Computed values

compound & symmetry & system & theory & ΔEf [eV] \\
\hline
As1 F5 O1 Rb2 & I4mm & neutral O vacancy defect, 36-atom cell, from the pure elements & GGA-PBEsol & 1.63 \\